Simulation summary

gaseous GeH(CF3), name: hydrido(trifluoromethyl)germanium by ωB97M-V//ωB97X-D3(BJ) -> Ge 4p AO contribution to the ionized MO (vertical ionization) 48 %, Ge 4s AO contribution to the ionized MO (vertical ionization) 19 %, F 2p AO contribution to the ionized MO (vertical ionization) 12 %, H 1s AO contribution to the ionized MO (vertical ionization) 8 %, C 2p AO contribution to the ionized MO (vertical ionization) 6 %, portion of the vertically ionised orbital falling outside the shells occupied in the free atoms 4 %